Calculated properties

CuCoTi2 in #123, lattice fixed to that of Ti2CoAu by v2-sregTM -> magnetic moment 0.2 μB/atom
Ge7Si in #8 by DFT-PBEsol -> atomic volume 23 Å^3/atom